Calculated properties

compound  case  functional  migration barrier (in all three dimensions) [eV]
GaP (gallium phosphide)  migration of the Ar interstitial, neutral  RPA+ on r2SCAN's orbitals  0.90